Simulation summary

| Formula | Space group | Method | Result |
|---|---|---|---|
| (0001) hexagonal Nb₄Pt₂N₃ surface | P6₃/mmc | r²SCAN | WF 4.27 eV |
| (231) tetragonal Al₈Mn₅ surface | I4/m | PET-MAD | MLIP molecular adsorption energy of H₂O (MLIP-relaxed structures) -0.33 eV |